| Formula | System | Theory | Remark | Result |
|---|---|---|---|---|
| elementary step HCOO* + * → CO2* + H* on Mo(321) | - | harmonic transition-state theory on optB88-vdW//rev-vdW-DF2 | the same calculation in rev-vdW-DF2 missed its lab check on barriers | log10 of the forward rate constant in s⁻¹ (200 °C) 5.0; log10 of the forward rate constant in s⁻¹ (300 °C) 6.4; log10 of the forward rate constant in s⁻¹ (400 °C) 7.3; log10 of the backward rate constant in s⁻¹ (300 °C, per site at unit coverages) 2.5 |
| reaction TiCl* + H* → Ti* + HCl* on Al-terminated γ-TiAl(110) | - | harmonic transition-state theory on optB88-vdW//rev-vdW-DF2 | the same calculation in rev-vdW-DF2 missed its lab check on barriers | log10 of the forward rate constant in s⁻¹ (200 °C, per site at unit coverages) -13.8; log10 of the forward rate constant in s⁻¹ (300 °C, per site at unit coverages) -9.0; log10 of the forward rate constant in s⁻¹ (400 °C, per site at unit coverages) -5.6; log10 of the backward rate constant in s⁻¹ (300 °C, per site at unit coverages) 12.6 |
| the reaction CHNH* → CNH* + H* on Co/Si-terminated CoSi2(110) | - | harmonic transition-state theory on rev-vdW-DF2 | this method missed its lab check on barriers | log10 of the forward rate constant in s⁻¹ (200 °C) 0.5; log10 of the forward rate constant in s⁻¹ (300 °C) 2.7; log10 of the forward rate constant in s⁻¹ (400 °C) 4.3; log10 of the backward rate constant in s⁻¹ (300 °C, per site at unit coverages) 6.6 |
| the reaction CH3OH* → CH2OH* + H* on Rh(111) precovered with 6.0 CO per nm² | 1.01 nm² cell | harmonic transition-state theory on r2SCAN+rVV10//rev-vdW-DF2 | the same calculation in rev-vdW-DF2 missed its lab check on clean surfaces' barriers; the slab's lower magnetic state isn't used | log10 of the forward rate constant in s⁻¹ (200 °C) 6.6; log10 of the forward rate constant in s⁻¹ (300 °C) 7.6; log10 of the forward rate constant in s⁻¹ (400 °C) 8.4; log10 of the backward rate constant in s⁻¹ (300 °C, per site at unit coverages) 6.9 |
| loss of H from the side group of cyclo[C(C(C)(CH2))CHCHC(CH2)CHCH]* to the surface, giving cyclo[C(C(C)(CH))CHCHC(CH2)CHCH]* + H*, on Ru(0001) | - | harmonic transition-state theory on optB88-vdW//rev-vdW-DF2 | the same calculation in rev-vdW-DF2 missed its lab check on barriers | log10 of the forward rate constant in s⁻¹ (200 °C) 5.7; log10 of the forward rate constant in s⁻¹ (300 °C) 7.1; log10 of the forward rate constant in s⁻¹ (400 °C) 8.0; log10 of the backward rate constant in s⁻¹ (300 °C, per site at unit coverages) 8.3 |
| the reaction NCCN* → CCN* + N* on Ir(211) | - | harmonic transition-state theory on optB88-vdW//rev-vdW-DF2 | the same calculation in rev-vdW-DF2 missed its lab check on barriers | log10 of the forward rate constant in s⁻¹ (200 °C) 7.8; log10 of the forward rate constant in s⁻¹ (300 °C) 8.7; log10 of the forward rate constant in s⁻¹ (400 °C) 9.4; log10 of the backward rate constant in s⁻¹ (300 °C, per site at unit coverages) 0.9 |
| surface reaction CH2NH(ad) → CH2(ad) + NH(ad) on Si-terminated TiSi2(021) (C49 phase, axis order a < c < b) | - | harmonic transition-state theory on RPBE//rev-vdW-DF2 | the surface itself rearranges | log10 of the forward rate constant in s⁻¹ (200 °C) 4.8; log10 of the forward rate constant in s⁻¹ (300 °C) 6.4; log10 of the forward rate constant in s⁻¹ (400 °C) 7.5 |
| reaction N(CH3)2* → CH3NCH2* + H* on Si-terminated ZrSi2(021) (axes c < a < b) | - | harmonic transition-state theory on r2SCAN+rVV10//rev-vdW-DF2 | the same calculation in rev-vdW-DF2 missed its lab check on barriers | log10 of the forward rate constant in s⁻¹ (200 °C) 0.0; log10 of the forward rate constant in s⁻¹ (300 °C) 2.3; log10 of the forward rate constant in s⁻¹ (400 °C) 3.9; log10 of the backward rate constant in s⁻¹ (300 °C, per site at unit coverages) 3.4 |
| the reaction CH3NHCH* → CH3NHC* + H* on Ni-terminated δ-Ni2Si(100) (axes b < a < c) | - | harmonic transition-state theory on rev-vdW-DF2 | this method missed its lab check on barriers | log10 of the forward rate constant in s⁻¹ (200 °C) 7.5; log10 of the forward rate constant in s⁻¹ (300 °C) 8.6; log10 of the forward rate constant in s⁻¹ (400 °C) 9.5; log10 of the backward rate constant in s⁻¹ (300 °C, per site at unit coverages) 10.5 |
| the reaction Ni(tmeda)Cl* + AlH3Cl* → NiH(tmeda)Cl* + AlH2Cl* on Al/Ni-terminated NiAl(110) | tmeda: tetramethylethylenediamine | harmonic transition-state theory on optB88-vdW//rev-vdW-DF2 | the same calculation in rev-vdW-DF2 missed its lab check on barriers; the path may rise further; only an estimate, as no saddle converged; further bonds break past the saddle | log10 of the forward rate constant in s⁻¹ (200 °C, per site at unit coverages) -11.8; log10 of the forward rate constant in s⁻¹ (300 °C, per site at unit coverages) -7.4; log10 of the forward rate constant in s⁻¹ (400 °C, per site at unit coverages) -4.3; log10 of the backward rate constant in s⁻¹ (300 °C, per site at unit coverages) -9.7 |
| reaction of surface-bound Mo(NH2)F5 with one hydrogen adatom that leaves Mo(NH2)F4 and HF adsorbed on the Mo/N-terminated (001) face of beta-phase Mo2N | - | harmonic transition-state theory on rev-vdW-DF2 | this method missed its lab check on barriers | log10 of the forward rate constant in s⁻¹ (200 °C, per site at unit coverages) 0.9; log10 of the forward rate constant in s⁻¹ (300 °C, per site at unit coverages) 2.8; log10 of the forward rate constant in s⁻¹ (400 °C, per site at unit coverages) 4.2; log10 of the backward rate constant in s⁻¹ (300 °C, per site at unit coverages) -3.3 |
| conversion of MoO(OH)Cl2* and H* into MoOCl2* and H2O* over the silicon-terminated (10-11) facet of hexagonal MoSi2 | - | harmonic transition-state theory on rev-vdW-DF2 | this method missed its lab check on barriers | log10 of the forward rate constant in s⁻¹ (200 °C, per site at unit coverages) -3.4; log10 of the forward rate constant in s⁻¹ (300 °C, per site at unit coverages) -0.5; log10 of the forward rate constant in s⁻¹ (400 °C, per site at unit coverages) 1.5; log10 of the backward rate constant in s⁻¹ (300 °C, per site at unit coverages) 2.4 |